Calculated properties

CH2C(C)CC(CH)CH* → CH2C(C)CCCH* + CH* on Ru(10-15) was studied in r2SCAN+rVV10//rev-vdW-DF2 (remark: the same calculation in rev-vdW-DF2 missed its lab check), where its Ea from the adsorbed reactant equals 0.68 eV.
Within r2SCAN+rVV10, one N2 molecule in hydrogenated amorphous silicon carbonitride (a-SiCN:H, 39 at.% H, Si36N22C28H54 cell) (site of lowest insertion energy in one supercell, nearest atom of the unperturbed glass 3 Å from its center, tightest contact N–H 2.77 Å, thermal motion neglected) (remark: the glass is a bond-switching model) is found to have a highest harmonic frequency from the guest-only partial Hessian of 2490 cm^-1, a harmonic vibrational frequency of the guest's 2nd highest mode with the glass atoms frozen of 80 cm^-1, a 3rd highest harmonic vibrational wavenumber of the guest in the rigid glass of 70 cm^-1, a 4th highest harmonic eigenfrequency of the guest with the glass immobilised of 60 cm^-1, a 5th highest harmonic eigenfrequency of the guest with the glass immobilised of 40 cm^-1 and a 6th highest harmonic eigenfrequency of the guest with the glass immobilised of 40 cm^-1.
Within GGA-PBEsol, a 2-atom Mn cluster on monolayer MoS2 (unreacted with the surface) (remark: the same calculation in r2SCAN+rVV10 missed its lab check; rests on an intact structure that is metastable against reacting with the surface) is found to have an energy of the heaped or upright form less the flat-lying form of 0.80 eV.
Within harmonic transition-state theory on rev-vdW-DF2, the reaction SiHI2* → SiI2* + H* on Si-terminated TaSi2(10-12) (remark: this method missed its lab check on barriers) is found to have a log₁₀ of the forward rate constant kf (s⁻¹) at 200 °C of 11.0, a log₁₀ of the forward rate constant kf (s⁻¹) at 300 °C of 11.3, a log₁₀ of the forward rate constant kf (s⁻¹) at 400 °C of 11.6 and a log10 of the site-normalized backward rate constant in s⁻¹ at unit coverages, 300 °C of 10.2.